Relaxed structures from a DFT study of Gd on Mg's site in MgZnO2 (Pmc21)

They can include metastable forms and reference structures, such as a clean host or a free molecule. Learned potentials proposed many of the starting structures, and made any amorphous part.

A periodic cell (GdMg15O32Zn16, charge +1), relaxed in r2SCAN with forces of up to 0.36 eV/Å left:
64
Lattice="-6.5291 5.614 5.1527 -6.5291 5.614 -5.1527 -6.5291 -5.614 5.1527" pbc="T T T"
Mg -6.526 4.578 -2.479
O -8.192 3.729 -1.975
O -4.86 3.728 -1.975
O -9.818 6.515 -1.961
Mg -9.697 0.963 -0.002
Mg -6.527 0.956 -0.01
Mg -3.356 0.963 -0.001
Zn -8.172 3.738 0.003
Zn -4.882 3.737 0.003
Zn -11.362 3.84 -0.015
Mg -13.055 6.549 0.019
Mg -9.783 6.567 -0.001
Zn -11.384 9.282 -0.012
Gd -13.05 0.968 0.086
O -6.527 4.719 0.507
O -8.114 1.876 0.61
O -4.939 1.875 0.609
O -13.055 4.659 0.597
O -9.753 4.727 0.63
O -11.414 7.433 0.599
O -11.225 1.98 0.657
O -13.053 10.112 0.692
Mg -6.525 4.621 2.467
Mg -9.789 -0.959 2.565
Mg -6.526 -0.951 2.584
Mg -3.265 -0.959 2.565
Zn -8.14 1.862 2.59
Zn -4.916 1.861 2.589
Mg -16.338 4.671 2.593
Mg -13.055 4.661 2.574
Mg -9.773 4.671 2.593
Zn -14.692 7.471 2.577
Zn -11.421 7.47 2.578
Zn -14.765 1.91 2.659
Zn -11.347 1.912 2.658
O -13.055 0.925 3.036
O -8.155 -1.874 3.158
O -4.897 -1.874 3.159
O -9.765 0.902 3.192
O -6.527 0.907 3.208
O -14.695 3.785 3.178
O -11.415 3.786 3.178
O -8.138 3.758 3.163
O -4.914 3.756 3.163
O -16.341 6.543 3.189
O -13.057 6.531 3.174
O -9.77 6.543 3.19
Zn -8.217 -1.775 5.136
Mg -13.055 0.976 5.069
Zn -8.193 3.667 5.14
Mg -9.8 0.952 5.152
Zn -14.681 3.779 5.159
Zn -11.427 3.779 5.16
O -14.679 1.88 5.68
O -11.432 1.88 5.68
O -16.339 4.707 5.746
O -9.768 4.707 5.746
O -8.355 -3.635 5.809
O -9.828 -0.889 5.782
O -8.168 1.818 5.751
O -13.054 4.71 5.769
Zn -14.723 1.889 7.652
Zn -11.388 1.89 7.652
O -13.055 0.904 8.192

A periodic cell (GdMg39O80Zn40, charge +1), relaxed in r2SCAN with forces of up to 0.14 eV/Å left:
160
Lattice="13.0582 0 0 6.5291 5.614 -10.3053 6.5291 11.228 5.1527" pbc="T T T"
Mg 9.802 4.645 -7.729
Mg 16.316 4.643 -7.73
Mg 13.058 4.651 -7.74
Zn 11.448 7.491 -7.72
Zn 14.671 7.487 -7.718
Mg 9.808 10.292 -7.731
Mg 13.057 10.279 -7.733
Mg 16.304 10.291 -7.732
Mg 19.585 10.286 -7.725
Mg 6.53 4.557 -7.642
Zn 8.246 7.523 -7.646
Zn 17.872 7.519 -7.642
O 6.531 6.521 -7.28
O 9.824 6.512 -7.109
O 13.058 6.515 -7.118
O 16.294 6.508 -7.107
O 11.427 9.37 -7.141
O 14.686 9.367 -7.141
O 17.947 9.395 -7.139
O 21.224 9.397 -7.139
O 13.053 12.15 -7.122
O 16.312 12.156 -7.126
O 19.582 12.155 -7.135
O 22.852 12.157 -7.125
Zn 11.434 3.749 -5.176
Zn 14.69 3.749 -5.176
Mg 6.53 6.56 -5.235
Mg 13.057 12.161 -5.15
Mg 16.332 12.158 -5.155
Mg 19.585 12.188 -5.161
Mg 22.839 12.158 -5.155
Zn 14.741 14.893 -5.159
Zn 24.434 14.892 -5.162
Zn 17.953 14.967 -5.156
Zn 21.216 14.967 -5.155
Zn 4.876 3.725 -5.132
Zn 8.187 3.725 -5.13
Mg 9.812 6.554 -5.137
Mg 13.059 6.558 -5.149
Mg 16.305 6.554 -5.135
Zn 11.428 9.349 -5.149
Zn 14.682 9.35 -5.149
Zn 8.156 9.362 -5.141
Zn 17.952 9.362 -5.141
O 6.532 4.696 -4.605
O 8.153 7.456 -4.62
O 11.433 7.468 -4.561
O 14.684 7.468 -4.561
O 17.965 7.456 -4.62
O 9.793 10.291 -4.555
O 16.318 10.292 -4.555
O 19.584 10.313 -4.562
O 11.414 13.043 -4.56
O 14.7 13.044 -4.559
O 17.95 13.089 -4.576
O 21.221 13.088 -4.576
O 16.308 15.938 -4.554
O 19.586 15.924 -4.56
O 22.866 15.936 -4.555
O 9.809 4.684 -4.54
O 13.062 4.683 -4.548
O 16.314 4.684 -4.539
O 13.056 10.296 -4.543
O 13.058 15.737 -4.472
Zn 4.908 1.865 -2.581
Zn 8.159 1.864 -2.58
Zn 11.383 1.881 -2.648
Zn 14.739 1.885 -2.646
Mg 13.059 4.65 -2.581
Mg 6.53 4.657 -2.615
Mg 9.794 4.656 -2.574
Mg 16.325 4.657 -2.573
Zn 8.153 7.466 -2.616
Zn 11.431 7.48 -2.575
Zn 14.68 7.481 -2.575
Zn 17.964 7.467 -2.615
Mg 9.798 10.252 -2.587
Mg 13.058 10.26 -2.573
Mg 16.318 10.253 -2.588
Mg 19.588 10.264 -2.59
Zn 11.42 13.063 -2.573
Zn 14.699 13.066 -2.571
Zn 17.957 13.083 -2.586
Zn 21.222 13.083 -2.586
O 4.903 3.749 -2.002
O 8.158 3.749 -2.004
O 11.429 3.733 -1.985
O 14.689 3.736 -1.984
O 6.529 6.521 -1.997
O 9.788 6.53 -1.99
O 13.056 6.513 -1.967
O 16.326 6.532 -1.991
O 8.162 9.345 -2.025
O 17.955 9.346 -2.025
O 11.427 9.357 -1.985
O 14.69 9.357 -1.984
O 9.787 12.121 -1.987
O 13.059 12.134 -1.97
O 16.332 12.122 -1.988
O 19.589 12.135 -1.996
O 11.396 14.946 -1.969
O 14.723 14.947 -1.968
O 17.961 14.968 -2.006
O 21.215 14.968 -2.006
Mg 3.363 0.961 -0.008
Mg 6.531 0.951 -0.008
Mg 9.697 0.96 -0.007
Zn 4.918 3.759 -0.006
Zn 8.141 3.759 -0.009
Zn 11.37 3.838 -0.009
Zn 14.749 3.842 -0.008
Mg 6.529 6.582 -0.022
Mg 9.777 6.604 -0.016
Mg 13.058 6.572 0.004
Mg 16.34 6.606 -0.017
Zn 8.171 9.36 -0.04
Zn 11.431 9.356 0.004
Zn 14.693 9.356 0.004
Zn 17.951 9.363 -0.04
Mg 9.802 12.169 -0.024
Mg 13.062 12.172 0.001
Mg 16.321 12.169 -0.025
Mg 19.591 12.184 -0.03
Gd 13.065 0.965 0.095
O 19.59 10.308 0.543
O 17.952 13.086 0.549
O 4.942 1.885 0.597
O 8.119 1.884 0.598
O 1.82 1.969 0.649
O 3.306 4.744 0.601
O 6.53 4.721 0.603
O 9.754 4.741 0.6
O 13.058 4.676 0.598
O 8.149 7.495 0.583
O 11.423 7.47 0.584
O 14.694 7.47 0.584
O 17.967 7.496 0.582
O 9.791 10.306 0.597
O 13.061 10.303 0.606
O 16.331 10.307 0.598
O 11.426 13.071 0.589
O 14.698 13.071 0.59
O 21.229 13.086 0.55
O 11.241 1.966 0.65
Mg 6.53 10.224 2.489
Zn 4.895 7.48 2.568
Zn 8.15 7.481 2.569
Zn 11.414 7.487 2.574
Zn 14.689 7.487 2.575
Mg 9.789 10.269 2.566
Mg 13.058 10.263 2.575
Mg 16.327 10.268 2.567
O 19.59 12.128 3.066
O 8.15 9.375 3.168
O 11.418 9.371 3.163
O 14.697 9.371 3.164
O 17.966 9.375 3.167
O 9.79 12.143 3.182
O 13.061 12.137 3.176
O 16.332 12.142 3.184

A periodic cell (GdMg15O32Zn16, charge +1), relaxed in HSE06 with forces of up to 0.15 eV/Å left:
64
Lattice="-6.5291 5.614 5.1527 -6.5291 5.614 -5.1527 -6.5291 -5.614 5.1527" pbc="T T T"
Mg -6.526 4.575 -2.481
O -8.191 3.727 -1.975
O -4.861 3.727 -1.975
O -9.817 6.519 -1.963
Mg -9.699 0.967 -0.003
Mg -6.526 0.957 -0.007
Mg -3.353 0.967 -0.003
Zn -8.171 3.734 0.002
Zn -4.881 3.734 0.002
Zn -11.366 3.834 -0.014
Mg -13.055 6.551 0.021
Mg -9.783 6.565 -0.002
Zn -11.383 9.28 -0.009
Gd -13.052 0.96 0.084
O -6.526 4.717 0.505
O -8.115 1.874 0.612
O -4.937 1.874 0.612
O -13.055 4.66 0.596
O -9.755 4.724 0.626
O -11.411 7.432 0.602
O -11.24 1.97 0.653
O -13.056 10.121 0.687
Mg -6.526 4.622 2.467
Mg -9.789 -0.957 2.567
Mg -6.526 -0.952 2.586
Mg -3.263 -0.957 2.567
Zn -8.134 1.863 2.591
Zn -4.918 1.863 2.591
Mg -16.339 4.671 2.592
Mg -13.055 4.661 2.574
Mg -9.771 4.671 2.592
Zn -14.692 7.467 2.58
Zn -11.418 7.467 2.579
Zn -14.766 1.916 2.657
Zn -11.345 1.916 2.657
O -13.055 0.925 3.03
O -8.157 -1.874 3.16
O -4.896 -1.874 3.16
O -9.764 0.906 3.189
O -6.526 0.906 3.209
O -14.696 3.788 3.18
O -11.415 3.788 3.18
O -8.137 3.758 3.167
O -4.915 3.758 3.167
O -16.343 6.542 3.187
O -13.055 6.53 3.175
O -9.767 6.542 3.187
Zn -8.216 -1.779 5.139
Mg -13.055 0.976 5.071
Zn -8.198 3.666 5.144
Mg -9.799 0.951 5.151
Zn -14.683 3.783 5.159
Zn -11.428 3.783 5.159
O -14.68 1.882 5.677
O -11.431 1.882 5.677
O -16.341 4.711 5.746
O -9.77 4.711 5.746
O -8.342 -3.643 5.806
O -9.827 -0.89 5.779
O -8.17 1.819 5.754
O -13.055 4.711 5.769
Zn -14.722 1.89 7.648
Zn -11.389 1.89 7.648
O -13.055 0.906 8.2

A periodic cell (GdMg15O32Zn16, net moment 1 μB), relaxed in HSE06 with forces of up to 0.27 eV/Å left:
64
Lattice="-6.5291 5.614 5.1527 -6.5291 5.614 -5.1527 -6.5291 -5.614 5.1527" pbc="T T T"
Mg -6.526 4.572 -2.48
O -8.191 3.725 -1.974
O -4.86 3.725 -1.974
O -9.818 6.515 -1.962
Mg -9.697 0.966 -0.004
Mg -6.526 0.958 -0.009
Mg -3.357 0.966 -0.004
Zn -8.172 3.738 0.003
Zn -4.881 3.738 0.003
Zn -11.366 3.842 -0.014
Mg -13.055 6.554 0.019
Mg -9.782 6.567 -0.002
Zn -11.38 9.282 -0.011
Gd -13.05 0.956 0.098
O -6.526 4.721 0.507
O -8.114 1.876 0.609
O -4.939 1.876 0.61
O -13.055 4.668 0.6
O -9.753 4.729 0.628
O -11.411 7.433 0.598
O -11.23 1.979 0.654
O -13.055 10.108 0.692
Mg -6.526 4.62 2.467
Mg -9.79 -0.958 2.566
Mg -6.526 -0.953 2.582
Mg -3.262 -0.959 2.567
Zn -8.135 1.859 2.59
Zn -4.918 1.859 2.591
Mg -16.339 4.67 2.591
Mg -13.055 4.66 2.576
Mg -9.772 4.67 2.591
Zn -14.692 7.465 2.578
Zn -11.418 7.464 2.577
Zn -14.766 1.913 2.658
Zn -11.345 1.913 2.658
O -13.056 0.919 3.032
O -8.157 -1.873 3.159
O -4.896 -1.872 3.159
O -9.763 0.901 3.191
O -6.527 0.902 3.209
O -14.696 3.788 3.179
O -11.414 3.787 3.18
O -8.138 3.756 3.163
O -4.915 3.755 3.163
O -16.341 6.538 3.188
O -13.055 6.527 3.175
O -9.77 6.538 3.189
Zn -8.215 -1.771 5.138
Mg -13.055 0.976 5.067
Zn -8.201 3.668 5.142
Mg -9.8 0.953 5.151
Zn -14.682 3.783 5.16
Zn -11.427 3.783 5.161
O -14.678 1.881 5.676
O -11.432 1.881 5.677
O -16.34 4.714 5.748
O -9.77 4.715 5.748
O -8.352 -3.635 5.806
O -9.828 -0.885 5.781
O -8.17 1.819 5.751
O -13.055 4.716 5.768
Zn -14.723 1.889 7.648
Zn -11.387 1.889 7.649
O -13.055 0.902 8.196

A periodic cell (GdMg15O32Zn16, charge +1), relaxed in DD-RSH-CAM with forces of up to 0.15 eV/Å left:
64
Lattice="-6.5291 5.614 5.1527 -6.5291 5.614 -5.1527 -6.5291 -5.614 5.1527" pbc="T T T"
Mg -6.526 4.579 -2.483
O -8.188 3.732 -1.979
O -4.864 3.732 -1.978
O -9.817 6.522 -1.958
Mg -9.7 0.962 -0.001
Mg -6.526 0.951 -0.005
Mg -3.353 0.962 -0.002
Zn -8.169 3.734 0.002
Zn -4.883 3.734 0.002
Zn -11.364 3.833 -0.011
Mg -13.055 6.544 0.019
Mg -9.783 6.556 -0.003
Zn -11.382 9.274 -0.006
Gd -13.052 0.95 0.085
O -6.526 4.713 0.517
O -8.117 1.866 0.604
O -4.936 1.867 0.605
O -13.055 4.66 0.6
O -9.754 4.723 0.629
O -11.409 7.423 0.597
O -11.24 1.965 0.652
O -13.056 10.112 0.691
Mg -6.526 4.63 2.473
Mg -9.793 -0.947 2.569
Mg -6.526 -0.945 2.586
Mg -3.259 -0.948 2.569
Zn -8.134 1.861 2.588
Zn -4.918 1.861 2.588
Mg -13.055 4.67 2.575
Mg -9.771 4.68 2.59
Zn -14.691 7.467 2.579
Zn -11.419 7.467 2.579
Zn -14.768 1.921 2.658
Zn -11.343 1.92 2.658
O -13.055 0.926 3.036
O -8.159 -1.866 3.156
O -4.893 -1.866 3.155
O -9.764 0.908 3.195
O -6.526 0.906 3.212
O -14.697 3.796 3.176
O -11.413 3.795 3.176
O -8.138 3.761 3.164
O -4.914 3.761 3.164
O -16.343 6.544 3.192
O -13.055 6.531 3.181
O -9.766 6.544 3.192
Zn -8.218 -1.78 5.141
Mg -13.055 0.965 5.079
Zn -8.2 3.659 5.146
Mg -9.798 0.942 5.15
Zn -14.683 3.784 5.157
Zn -11.428 3.784 5.157
O -8.172 1.809 5.75
O -14.682 1.878 5.667
O -11.428 1.878 5.668
O -8.342 -3.649 5.805
O -9.828 -0.89 5.782
O -16.341 4.711 5.752
O -13.055 4.71 5.774
O -9.77 4.711 5.751
Zn -14.724 1.894 7.641
Zn -11.386 1.894 7.641
Mg -9.811 -0.934 7.743
O -13.055 0.913 8.196

A periodic cell (GdMg15O32Zn16, net moment 1 μB), relaxed in DD-RSH-CAM:
64
Lattice="-6.5291 5.614 5.1527 -6.5291 5.614 -5.1527 -6.5291 -5.614 5.1527" pbc="T T T"
Mg -6.526 4.577 -2.481
O -8.189 3.731 -1.978
O -4.863 3.731 -1.978
O -9.818 6.52 -1.955
Mg -9.701 0.961 -0.002
Mg -6.526 0.95 -0.007
Mg -3.35 0.961 -0.002
Zn -8.171 3.735 0.003
Zn -4.881 3.735 0.003
Zn -11.366 3.835 -0.011
Mg -13.055 6.544 0.017
Mg -9.783 6.555 -0.002
Zn -11.382 9.276 -0.008
Gd -13.057 0.955 0.094
O -6.526 4.712 0.518
O -8.116 1.866 0.601
O -4.936 1.866 0.601
O -13.055 4.666 0.603
O -9.754 4.725 0.631
O -11.41 7.424 0.593
O -11.242 1.965 0.651
O -13.055 10.112 0.694
Mg -6.526 4.631 2.472
Mg -9.793 -0.947 2.569
Mg -6.526 -0.944 2.584
Mg -3.259 -0.947 2.569
Zn -8.136 1.859 2.586
Zn -4.916 1.859 2.586
Mg -13.055 4.671 2.576
Mg -9.77 4.681 2.59
Zn -14.692 7.465 2.577
Zn -11.418 7.465 2.577
Zn -14.768 1.919 2.66
Zn -11.343 1.919 2.66
O -13.055 0.92 3.037
O -8.159 -1.865 3.154
O -4.893 -1.865 3.154
O -9.764 0.906 3.197
O -6.526 0.906 3.211
O -14.698 3.796 3.176
O -11.412 3.796 3.176
O -8.138 3.76 3.16
O -4.914 3.76 3.16
O -16.343 6.542 3.193
O -13.055 6.531 3.181
O -9.768 6.542 3.193
Zn -8.215 -1.778 5.141
Mg -13.055 0.963 5.079
Zn -8.199 3.662 5.145
Mg -9.798 0.941 5.15
Zn -14.683 3.784 5.159
Zn -11.427 3.784 5.159
O -8.171 1.811 5.746
O -14.682 1.877 5.666
O -11.428 1.877 5.666
O -8.34 -3.647 5.804
O -9.827 -0.888 5.783
O -16.342 4.713 5.753
O -13.055 4.713 5.774
O -9.768 4.713 5.753
Zn -14.722 1.892 7.643
Zn -11.388 1.893 7.643
Mg -9.811 -0.933 7.742
O -13.055 0.908 8.202
